First-principles data

Q: What does MACE-MPA-0 (machine-learned potential) give for Bi at the Ge position in GeSi2O6 (C2, monoclinic) (1 out of 4)?
A: The substitution energy is 3.20 eV.

Q: What does rSCAN give for Mg substituting for Al in LiAlS2 (R3m) (1 in 7) (remark: doubtful: it includes the strain energy of another functional's geometry)?
A: The substitution energy is 0.28 eV.

Q: What does rev-vdW-DF2 give for Sb at the Ge position (next to 3 Ge and 1 Si) in ordered Ge0.4Si0.6 (C2/m, monoclinic) (1 out of 12) (remark: doubtful: it includes the strain energy of another functional's geometry)?
A: The substitution energy is 1.20 eV.

Q: What does DFT (PBEsol) give for Si at the As position (site 2 of 3) in ordered GaAs0.75Sb0.25 (R3m, rhombohedral) (1 out of 12) (remark: doubtful)?
A: The substitution energy is 1.00 eV.

Q: What does DFT (PBEsol) give for I at the Cl position in K3BaSe2Cl (P4/mmm, tetragonal) (1 out of 4)?
A: The substitution energy is 0.96 eV.

Task: estimate the rev-vdW-DF2 result for In at the Mo position in ordered W0.5Mo0.5Te2 (P-6m2, hexagonal) (1 out of 4).
Answer: substitution energy 2.71 eV

Task: estimate the DFT (PBE) result for O substituting for N in Ga3NP2 (P3m1) (1 in 4) (remark: doubtful: it includes the strain energy of another functional's geometry).
Answer: substitution energy -2.50 eV

Q: What does DFT (r2SCAN) give for Sn at the Sb position (next to 3 Al and 1 In) in ordered In0.5Al0.5Sb (R3m, rhombohedral) (1 out of 14) (remark: doubtful)?
A: The substitution energy is 1.02 eV.

Q: What does PBE+D3(BJ) give for Au at the Mg position in beta-MgCl2 (P-3m1, trigonal) (1 out of 9)?
A: The substitution energy is 5.83 eV.

Q: What does MACE-MPA-0+D3(BJ) (machine-learned potential) give for O substituting for N in CdZrN2 (R-3m) (1 in 14)?
A: The substitution energy is -3.11 eV.

Q: What does DFT (r2SCAN) give for Mo at the Nb position (next to 6 S) in NbSSe (P-6m2, hexagonal) (1 out of 8) (remark: doubtful: it includes the strain energy of another functional's geometry)?
A: The substitution energy is 0.76 eV.

Q: What does LAK give for Sn at the Si position (10-fold site) in CoNiSi4 (R-3m, rhombohedral) (1 out of 16) (remark: doubtful: it includes the strain energy of another functional's geometry)?
A: The substitution energy is 1.95 eV.

Q: What does PET-OMat-S+D3(BJ) (machine-learned potential) give for Si at the P position in ordered InAs0.75P0.25 (P-43m, cubic) (1 out of 4)?
A: The substitution energy is 1.31 eV.

Task: estimate the optB86b-vdW result for Sb substituting for Se in WVSe2Te2 (P-6m2) (1 in 8) (remark: doubtful: it includes the strain energy of another functional's geometry).
Answer: substitution energy 1.83 eV

Q: What does DFT (PBE) give for Cl substituting for O (6-fold site) in BaTiO3 (Cmm2) (under +2.4% of biaxial strain in the (110) plane, 1 in 18)?
A: The substitution energy is 3.04 eV.

Task: estimate the DFT (PBE) result for Ag at the Mg position (site 2 of 2) in ordered Mg0.8Zn0.2O (R-3m, rhombohedral) (1 out of 16) (remark: doubtful: it includes the strain energy of another functional's geometry).
Answer: substitution energy 6.43 eV

Q: What does DFT (PBEsol) give for Fe at the Co position in RhCo (Amm2, orthorhombic) (1-in-16 doping, with -1.2% equibiaxial strain parallel to (10-10))?
A: The substitution energy is -0.06 eV.

Q: What does SevenNet-l3i5 (machine-learned potential) give for Mn substituting for Ni in Ni (Fm-3m) (1 in 27)?
A: The substitution energy is -0.52 eV.

Q: What does r2SCAN+D3(BJ)-ATM give for C at the As position (site 2 of 5) in In6PAs5 (P3m1, trigonal) (1 out of 20)?
A: The substitution energy is 3.44 eV.

Task: estimate the DFT (PBEsol) result for Cd at the In position (site 1 of 2) in ordered InAl0.5Ga0.5S3 (R3, rhombohedral) (1 out of 6).
Answer: substitution energy 1.32 eV

Task: estimate the r2SCAN+rVV10 result for Br at the S position in Sb2SSeTe (P-1, triclinic) (1 out of 6) (remark: doubtful: it includes the strain energy of another functional's geometry).
Answer: substitution energy 0.01 eV

Task: estimate the PET-OMat-S (machine-learned potential) result for Au at the Ag position in AgAl (R-3m, rhombohedral) (1 out of 16).
Answer: substitution energy -0.57 eV

Task: estimate the DFT (PBE) result for Cl at the O position (site 2 of 2) in SbNiO3 (R3, rhombohedral) (1 out of 24) (remark: doubtful).
Answer: substitution energy 2.48 eV

Q: What does optB88-vdW give for Fe at the Mn position in MnS (R-3m, rhombohedral) (1 out of 14) (remark: doubtful: it includes the strain energy of another functional's geometry)?
A: The substitution energy is 1.03 eV.